Calculated properties

With LAK on r²SCAN geometries, we obtain for a Zn atom (bonded to 4 O; 3.39 Å from the defect) at an O vacancy holding two H (charge +2; as one H on metal and a hydroxyl; the missing O was bonded to 1 In and 3 Zn; nearest metals Zn at 2.0 Å, Zn at 2.3 Å, Zn at 2.4 Å, In at 2.4 Å and Zn at 3.2 Å) in amorphous indium zinc oxide with an atomic In:Zn ratio of 1:3 (remark: such values missed their lab check; a learned potential made the glass) a ⁶⁷Zn quadrupolar coupling constant C_Q of 39.9 MHz.
With optB88-vdW//rev-vdW-DF2, we obtain for the reaction CuI* + H* → Cu* + HI* on Cu(111) (remark: the same calculation in rev-vdW-DF2 missed its lab check; probably too high; no saddle, and the path may rise further; the top lies below the separated reactants or products) a forward barrier on the proposed reaction coordinate, measured from the reactants adsorbed apart from each other of 1.57 eV.
Calculations on InP (space group F-43m) doped with 7.3×10²⁰ cm⁻³ Sn occupying 3.7% of the In sublattice (periodic array of neutral dopants, at the undoped r2SCAN+rVV10 lattice, no spin-orbit coupling) with r²SCAN (remark: not checked against measurements; one dopant per cell can't show mixed charge states) yield a number of conduction-band electrons per donor of 1.
Calculations on CaZrO3 crystallized in a perovskite lattice ((001) film at +1% biaxial strain, space group P21/m, pseudocubic axes a ≤ b, single domain at 0 K and fixed strain) with r²SCAN+rVV10 with PBEsol's Born charges and ε∞ (remark: not checked against measurements) yield an orientationally averaged static dielectric constant of 42.3, an out-of-plane ε(0) of 27.5, a static dielectric tensor component εaa of 34.2, a static dielectric constant along b of 65.2 and a c-axis static κ of 27.5.